Crystal  Case  Theory  Remark  Gibbs energy change at 25 °C on going from the structure at the foot of the ωB97M-V barrier to the one at its top [kJ mol⁻¹]
Ge–H bond of Ge(SiH3)3–H, a SiGe cluster model, cleaved by F⁻ with NH4⁺ in water  reactants plus 3 explicit H2O, preformed etchant complex conc. 1 M, direct non-adduct route  B3LYP-D4/C-PCM  this method missed its lab check; ωB97M-V's barriers for Ge and SiGe are far above those from measured etch rates  152.2